WO2(OH)-OWO2OH in an aqueous medium, before any attack on the bond shown by the dash / ωB97M-V/SMD//B3LYP-D4 / Wiberg bond order between the central W and the leaving O 0.80 / net atomic charge of the tungsten centre from intrinsic atomic orbitals 2.16 e / partial charge on the leaving oxygen from intrinsic atomic orbital analysis -0.81 e / HOMO energy level (E_HOMO) -11.310 eV / E_LUMO (possibly a diffuse state) 0.129 eV
second transition state in the aqueous cleavage of the W-O bond of WO2(OH)-OWO2OH (a cluster model of WO3) by two HF, 3 further explicit waters, etchant at 1 mol/L, its parts already together, a path on which the metal first binds the new group; at this point: 3 H transfers / ωB97M-V/SMD//B3LYP-D4 / Wiberg bond order between the central W and the leaving O 0.28 / net atomic charge of the tungsten centre from intrinsic atomic orbitals 2.10 e / partial charge on the leaving oxygen from intrinsic atomic orbital analysis -0.84 e
second transition state in the aqueous cleavage of the W-O bond of WO2(OH)-OWO2OH (a cluster model of WO3) by HO2⁻ (keeping its O-O bond), 3 further explicit waters, etchant at 1 mol/L, a path on which the metal first binds the new group; at this point: H transfer / ωB97M-V/SMD//B3LYP-D4 / Wiberg bond order between the central W and the leaving O 0.64 / net atomic charge of the tungsten centre from intrinsic atomic orbitals 2.09 e / partial charge on the leaving oxygen from intrinsic atomic orbital analysis -0.87 e
transition state in the aqueous cleavage of the W-O bond of WO2(OH)-OWO2OH (a cluster model of WO3) by acid hydrolysis with H3O⁺, 3 further explicit waters, etchant at 1 mol/L, hydrolysis; at this point: W-O breaks / ωB97M-V/SMD//B3LYP-D4 / Wiberg bond order between the central W and the leaving O 0.04 / net atomic charge of the tungsten centre from intrinsic atomic orbitals 2.09 e / partial charge on the leaving oxygen from intrinsic atomic orbital analysis -0.77 e
first intermediate in the aqueous cleavage of the W-O bond of WO2(OH)-OWO2OH (a cluster model of WO3) by HO2⁻ (keeping its O-O bond), 3 further explicit waters, etchant at 1 mol/L, a path on which the metal first binds the new group; at this point: with the bond whole and a new group other than water on the metal / ωB97M-V/SMD//B3LYP-D4 / Wiberg bond order between the central W and the leaving O 0.69 / net atomic charge of the tungsten centre from intrinsic atomic orbitals 2.09 e / partial charge on the leaving oxygen from intrinsic atomic orbital analysis -0.87 e